Calculated properties

K3O(N3) (space group P4/mbm), compare: mixture; PBE against the same mixture; PBE energy relative to the mixture of competing phases 5 meV atom⁻¹
K8Li8Cd3S11 (space group I-4m2), compare: mixture; PBE against the same mixture; PBE energy relative to the mixture of competing phases 38 meV atom⁻¹
TaNCl (space group Pmmn), compare: mixture; PBE against the same mixture; PBE energy relative to the mixture of competing phases 49 meV atom⁻¹
Cu3MoO6 (space group P1), compare: mixture; PBE against the same mixture; PBE energy relative to the mixture of competing phases 94 meV atom⁻¹
V4C2N (space group C2), compare: mixture; PBE against the same mixture; PBE energy relative to the mixture of competing phases 27 meV atom⁻¹
NaCaC9 (space group P-3m1), compare: mixture; PBE against the same mixture; PBE energy relative to the mixture of competing phases 26 meV atom⁻¹
Ru2As (space group Pnma), compare: mixture; PBE against the same mixture; PBE energy relative to the mixture of competing phases 135 meV atom⁻¹
ThIr5 (space group P6/mmm), compare: mixture; PBE against the same mixture; PBE energy relative to the mixture of competing phases 32 meV atom⁻¹
AlB2-type TaB2, compare: mixture; PBE against the same mixture; PBE energy relative to the mixture of competing phases 50 meV atom⁻¹
TaOs3SiB (space group P-62m), compare: mixture; PBE against the same mixture; PBE energy relative to the mixture of competing phases 48 meV atom⁻¹
Pb(OH)4 (space group Fdd2), compare: mixture; PBE against the same mixture; PBE energy relative to the mixture of competing phases 53 meV atom⁻¹
Rb3Sc2CrO6 (space group C2/m), compare: mixture; PBE against the same mixture; PBE energy relative to the mixture of competing phases 93 meV atom⁻¹
Cs4MnS4 (space group P-1), compare: mixture; PBE against the same mixture; PBE energy relative to the mixture of competing phases 67 meV atom⁻¹